Simulation summary

crystal & symmetry & method & density [g/cm³] & energy above competing phases [meV/atom] & cohesive energy [eV/atom] & states at Fermi level [per eV per atom] \\
\hline
Ni5InTe2 & I4/mmm & DFT (r2SCAN) & 7.79 & 1 & 3.95 & 0.37 \\